At the r2SCAN+D3(BJ) level, ordered LaI2.5Br0.5 in #38 shows a hole mass (harmonic mean over directions) of 0.660 m_e, a highest zone-centre vibration of the computed cell of 156.8 cm⁻¹ and an energy of mixing from LaI3 and LaBr3 in the Cmcm structure of 3.263 meV/atom.

At the vdW-DF level, SrAuZnSi2 (strontium gold zinc silicide) in #22 shows a volume of 20.9 Å³ per atom.

At the hybrid DFT (HSE06) level, AlAu in P-6m2 (1 + 1 superlattice) shows a density of states within about 0.4 eV of the Fermi level of 0.279 states/eV per atom.

According to DFT-PBEsol, MgBe2As2 in P-3m1 has a volume of 15.7 Å³ per atom.

According to MACE-MPA-0 (machine-learned potential), Ca2LaTaO6 (calcium lanthanum tantalum oxide) in #148 has an energy of formation of -3.27 eV per atom.

According to DFT (LDA), HfTiIn intermetallic in #129 has a density of states within about 0.2 eV of the Fermi level of 0.980 states/eV per atom.

At the r2SCAN+SOC level, Sr2CuGa intermetallic in #160 shows a volume of 33.5 Å³ per atom.

According to SCAN, Au2HgSiS2Se2 in C2 (remark: doubtful: it includes the strain energy of another functional's geometry) has an energy of formation of -0.27 eV per atom.

At the DFT-PBEsol level, TiRuNiAl intermetallic in #216 shows a bulk modulus of 203 GPa.

At the hybrid DFT (HSE06) level, BaLa2Pt3Sn3 intermetallic in #155 (remark: doubtful: the cell and its end members may not have kept one structure) shows an energy of mixing from BaPtSn and LaPtSn in the P-6m2 structure of 40.34 meV/atom.

At the hybrid DFT (HSE06) level, EuFeGe3 in I4mm (remark: doubtful) shows a lowest optical phonon at the zone centre (negative if imaginary) of 38.35 cm⁻¹.

According to hybrid DFT (HSE06), K2TlPO4 in #121 has a volume of 18.2 Å³ per atom.